Calculated properties

Bi2MnNiO6 (space group R3); DFT-HSE06; calculated band gap 2.17 eV
Hf7Pt3 (space group P63mc); DFT-r2SCAN; calculated band gap 0.00 eV
N7NaP4 (space group C2/c); DFT-r2SCAN; calculated band gap 4.85 eV
Ti2PS2 (space group R-3m); r²SCAN+rVV10; calculated band gap 0.00 eV
Hf2PdZr (space group P4/mmm); DFT-r2SCAN; calculated band gap 0.00 eV
CdSb2 (space group P43212); DFT-HSE06; calculated band gap 1.20 eV
C10H16Br6In2P2 (space group Pm); DFT-HSE06; calculated band gap 4.53 eV
TaMo2O6 (space group P42nm); GW (G₀W₀@HSE06); calculated band gap 1.12 eV